We ran the study of a defect (r2SCAN+rVV10, against HSE06's band edges) on P_Se in WMo3Se8 (P-6m2, #187) and found that its defect's formation energy in mid-gap, under the growth that favours it is 0.65 eV.
We ran the study of a defect (r2SCAN, against HSE06's band edges) on Se_i in SnSi2O6 (C2/c, #15) and found that its defect's formation energy in mid-gap, under the growth that favours it is 3.92 eV and its interstitial's formation energy in mid-gap, from its element is 3.92 eV.
We ran the study of a defect (r2SCAN, against HSE06's band edges) on Cu_i in CoSbS (P213, #198) and found that its defect's formation energy in mid-gap, under the growth that favours it is 3.02 eV and its interstitial's formation energy in mid-gap, from its element is 2.61 eV.
When Cu_i in CuIn2AsS2 (I-4m2, #119) is calculated with the study of a defect (r2SCAN, against HSE06's band edges), the defect's formation energy in mid-gap, under the growth that favours it is 0.85 eV and the interstitial's formation energy in mid-gap, from its element is 0.85 eV.
We ran the study of a defect (r2SCAN, against HSE06's band edges) on O_i in CuHg2AlSe4 (I-4, #82) and found that its defect's formation energy in mid-gap, under the growth that favours it is 2.92 eV and its interstitial's formation energy in mid-gap, from its element is -0.94 eV.
When Mg_i in PbS (Cmcm, #63) is calculated with the study of a defect (r2SCAN+rVV10, against HSE06's band edges), the defect's formation energy in mid-gap, under the growth that favours it is 1.11 eV.
When Cr_Ga in Ga2SiS (I-42d, #122) is calculated with the study of a defect (r2SCAN, against HSE06's band edges), the defect's formation energy in mid-gap, under the growth that favours it is 1.87 eV.
When H_i in trigonal Mg3As2 is calculated with the study of a defect (r2SCAN, against HSE06's band edges), the defect's formation energy in mid-gap, under the growth that favours it is 1.78 eV.